{"formula": "V2Te2O9", "sg": "Fdd2", "xc": "r²SCAN", "high-frequency dielectric constant": 4.98, "ionic dielectric constant": 15.2, "index of refraction (n)": 2.23, "birefringence": 0.059, "reflectance R (hν < E_g)": 0.145, "α_e [Å³ per formula unit]": 23.6}
{"formula": "cubic perovskite rubidium magnesium fluoride", "sg": "Pm-3m", "xc": "r²SCAN", "high-frequency dielectric constant": 2.14, "ionic dielectric constant": 3.63, "index of refraction (n)": 1.46, "birefringence": 0.000, "reflectance R (hν < E_g)": 0.036, "α_e [Å³ per formula unit]": 4.41}
{"formula": "BaSO3", "sg": "Pm", "xc": "HSE06", "high-frequency dielectric constant": 2.85, "index of refraction (n)": 1.69, "birefringence": 0.041, "reflectance R (hν < E_g)": 0.065, "α_e [Å³ per formula unit]": 7.59}
{"formula": "Mg2O8Ti3", "sg": "C2/m", "xc": "HSE06", "high-frequency dielectric constant": 4.22, "index of refraction (n)": 2.05, "birefringence": 0.328, "reflectance R (hν < E_g)": 0.119, "α_e [Å³ per formula unit]": 17.4}
{"formula": "4H-cadmium(II) bromide", "observed": "CdBr2 (R-3m): refractive index = 1.866 (at 589 nm, least principal value)", "xc": "r²SCAN and r²SCAN+rVV10", "high-frequency dielectric constant": 3.85, "ionic dielectric constant": 3.61, "index of refraction (n)": 1.96, "birefringence": 0.156, "reflectance R (hν < E_g)": 0.106, "α_e [Å³ per formula unit]": 10.0}
{"formula": "Ba2MgP2", "sg": "Cmc21", "xc": "HSE06", "high-frequency dielectric constant": 7.28, "index of refraction (n)": 2.70, "birefringence": 0.094, "reflectance R (hν < E_g)": 0.211, "α_e [Å³ per formula unit]": 24.4}
{"formula": "Ag2CdSiTe3S", "sg": "Cm", "xc": "r²SCAN and r²SCAN+rVV10", "high-frequency dielectric constant": 8.40, "ionic dielectric constant": 2.81, "index of refraction (n)": 2.90, "birefringence": 0.150, "reflectance R (hν < E_g)": 0.237, "α_e [Å³ per formula unit]": 38.6}
{"formula": "Cl2FTb", "sg": "C2/c", "xc": "HSE06", "high-frequency dielectric constant": 3.17, "index of refraction (n)": 1.78, "birefringence": 0.071, "reflectance R (hν < E_g)": 0.079, "α_e [Å³ per formula unit]": 8.31}
{"formula": "PrInO3", "sg": "Pnma", "xc": "r²SCAN", "high-frequency dielectric constant": 4.43, "ionic dielectric constant": 15.8, "index of refraction (n)": 2.11, "birefringence": 0.051, "reflectance R (hν < E_g)": 0.127, "α_e [Å³ per formula unit]": 8.84}
{"formula": "AgCuF6", "sg": "R-3", "xc": "r²SCAN and HSE06", "high-frequency dielectric constant": 5.25, "ionic dielectric constant": 3.04, "index of refraction (n)": 2.29, "birefringence": 0.144, "reflectance R (hν < E_g)": 0.154, "α_e [Å³ per formula unit]": 14.0}
{"formula": "Ca3SeTe2", "sg": "Immm", "xc": "HSE06", "high-frequency dielectric constant": 5.52, "index of refraction (n)": 2.35, "birefringence": 0.004, "reflectance R (hν < E_g)": 0.162, "α_e [Å³ per formula unit]": 25.7}
{"formula": "PtSnS", "sg": "Pca21", "xc": "HSE06", "high-frequency dielectric constant": 15.6, "index of refraction (n)": 3.95, "birefringence": 0.113, "reflectance R (hν < E_g)": 0.355, "α_e [Å³ per formula unit]": 11.6}